At the vdW-DF2 level, dicobalt hexacarbonyl tert-butylacetylene adsorbed on clean Cu(111) (non-dissociative adsorption, θ = 0.67 nm⁻²) (remark: partly dissociated, with a bond stretched by over 18%) shows a shortest bond from adsorbate Co to surface Cu of 2.59 Å.